DFT results

crystal  case  theory  remark  result
TiAl₃/Ge(001) contact  -  r2SCAN meta-GGA  -  γ_int 0.96 J/m^2
cubic Si(100) on hexagonal GaN(11-20)  -  r2SCAN+rVV10  -  interface separation energy 2.26 J/m^2; shortest nearest-neighbor distance across the interface 1.79 Å; interfacial dipole 0.83 eV
amorphous SiO₂/largely crystalline HfO₂ with an oxide layer whose cations are 50% B and 50% Mo  -  r2SCAN meta-GGA  a learned potential made the glass  ΔV_T -0.224 V; thickness increase 3.355 Å; excess energy per cation over the crystalline oxide -0.076 eV
orthorhombic AlGaN₂(110) [wurtzite (10-10)] on monoclinic Ba₂Bi₂O₅(100)  -  r2SCAN+rVV10  -  interface separation energy 1.27 J/m^2; shortest nearest-neighbor distance across the interface 1.86 Å; interfacial dipole 1.52 eV
Cm ScAl3N4(010) on monolayer WS2  -  r2SCAN+rVV10  this method missed its lab check  out-of-plane static dielectric constant of the film 9.16
crystalline Zr₃MoN₄ electrode on ZrO₂  -  r2SCAN meta-GGA  a learned potential made the glass  work function of the separated electrode 2.645 eV; unrelaxed work of separation 2.681 J/m^2
W₃Re electrode on Al₂O₃  -  r2SCAN with HSE06 band edges  a learned potential made the glass; doubtful  p-type barrier height 4.205 eV
tetragonal Ta₅Si₃(110) on top of loellingite FeAs₂(010)  -  r2SCAN+rVV10 with HSE06 band edges  this method failed a lab check: a barrier's change between two metals on one substrate  n-type barrier height 0.34 eV; p-type barrier height 0.99 eV
P4/nmm PrOBr(001) on P4/nmm NdSF(001)  -  r2SCAN+rVV10 with HSE06 band edges  4f levels left out  band offset VBM(PrOBr) − VBM(NdSF) -0.99 eV; band offset CBM(PrOBr) − CBM(NdSF) 2.34 eV
1L-GaSe supported on Rh(111)  -  r2SCAN+rVV10 with HSE06 band edges  this method failed a lab check: a barrier's change between two contacts, against spectra  n-type barrier height 1.096 eV; p-type barrier height 1.892 eV
TiGe₂/CdSe(0001) contact  -  r2SCAN with HSE06 band edges  this method failed a lab check: a barrier's change between two contacts on one III–V crystal; this method failed a lab check: a barrier's change between two nitrides or other such compounds on Si or Ge  n-type barrier height -0.33 eV; p-type barrier height 1.74 eV
Ir₂Si/Si(001) contact, with F segregation  -  r2SCAN with HSE06 band edges  this method failed its lab check  n-type barrier height 0.73 eV; p-type barrier height 0.39 eV
trigonal PtS₂(0001) on rhombohedral TlBiS₂(0001)  -  r2SCAN+rVV10  -  interface separation energy 0.21 J/m^2; shortest nearest-neighbor distance across the interface 3.22 Å; interfacial dipole 0.59 eV
Sc₀.₇Ta₀.₃O₁.₈ in contact with GaN  -  r2SCAN with hybrid band edges  a learned potential made the glass; this method failed a lab check: barrier for electrons  conduction band discontinuity (Sc₀.₇Ta₀.₃O₁.₈ relative to GaN) 1.499 eV
1L-ZrS₂ supported on ZrSiTe  -  r2SCAN+rVV10  -  unrelaxed work of separation W_sep 0.260 J/m^2; interfacial spacing 3.436 Å; work function Φ of the contact 4.902 eV; vacuum level change (sheet-covered minus bare surface) 0.433 eV
Ti3Zr on amorphous ZrO2  -  r2SCAN meta-GGA  a learned potential made the glass; this method failed a lab check: effective work function on HfO₂  effective workfunction Φ_eff 3.718 eV
Al₃Ir electrode on HfO₂  -  r2SCAN with HSE06 band edges  a learned potential made the glass; doubtful  p-type barrier height 4.319 eV
P4/nmm LaOF(001) on Fm-3m TiN(100)  -  r2SCAN+rVV10  this method missed its lab check  optical dielectric constant of the film along the surface normal 3.15
Ge→In substitution at the TiGe₂(010)/Ge(001) junction interface  1.24 x 10^14 cm^-2  HSE06 hybrid DFT  an idealized interface; the same calculation in r2SCAN failed its lab check  electron barrier height 0.68 eV; p-type Schottky barrier height 0.07 eV
orthorhombic SiS₂(100) on cubic CdTe(111)B  -  r2SCAN+rVV10  -  interface separation energy 0.18 J/m^2; shortest nearest-neighbor distance across the interface 2.76 Å; interfacial dipole -0.76 eV
crystalline Ti₃MoN₄ electrode on HfO₂, with 4.5 O/nm² at the interface  -  r2SCAN with HSE06 band edges  a learned potential made the glass; doubtful  p-type barrier height 2.991 eV
largely disordered Ca₃Mo electrode on HfO₂, with 4.5 O/nm² at the interface  -  r2SCAN with HSE06 band edges  a learned potential made the glass; doubtful  p-type barrier height 4.64 eV
HfNI/GaS heterobilayer  -  r2SCAN+rVV10  -  interface binding energy 14.05 meV/Å^2; interlayer spacing 3.689 Å; interfacial dipole -0.008 eV
I-42d ZnSnP2(100) on F-43m AlAs(100), fit 2  -  HSE06 hybrid DFT  not checked against measurements  band offset VBM(ZnSnP₂) − VBM(AlAs) 0.19 eV; band offset CBM(ZnSnP₂) − CBM(AlAs) -0.06 eV
crystalline TaWC₂ electrode on HfO₂  -  r2SCAN meta-GGA  a learned potential made the glass; this method failed its lab check  effective workfunction Φ_eff 4.015 eV
X₁-La₂SiO₅(10-1)/tetragonal TeO₂(100)  -  r2SCAN+rVV10 with HSE06 band edges  -  band offset VBM(La₂SiO₅) − VBM(TeO₂) -0.34 eV; band offset CBM(La₂SiO₅) − CBM(TeO₂) 1.78 eV
Pt(111)/MgO(001)  -  r2SCAN+rVV10 with HSE06 band edges  -  n-type barrier height 4.34 eV
D03 LaMg₃(111) on antifluorite Na₂O(111)  -  r2SCAN+rVV10  this method failed a lab check: work of separation  interface separation energy 1.08 J/m^2
cubic RuAl(110) on trigonal Pr₂O₃(0001)  -  r2SCAN+rVV10  -  shortest nearest-neighbor distance across the interface 1.88 Å; interfacial dipole 1.64 eV
tetragonal Cu₂ZnGeS₄(110)/cubic La₂Hf₂O₇(110)  -  r2SCAN+rVV10 with HSE06 band edges  -  band offset VBM(Cu₂ZnGeS₄) − VBM(La₂Hf₂O₇) 1.57 eV; band offset CBM(Cu₂ZnGeS₄) − CBM(La₂Hf₂O₇) -2.67 eV
C replacing Sb at the interface between InAs and the GaSb(001) substrate  1.33 x 10^14 cm^-2  r2SCAN meta-GGA  -  impurity segregation energy (interface minus bulk GaSb) -0.12 eV
corundum-type Mg₄Nb₂O₉(0001)/layered LiNbO₂(0001)  -  r2SCAN+rVV10 with HSE06 band edges  -  band offset VBM(Mg₄Nb₂O₉) − VBM(LiNbO₂) -3.02 eV; band offset CBM(Mg₄Nb₂O₉) − CBM(LiNbO₂) -0.13 eV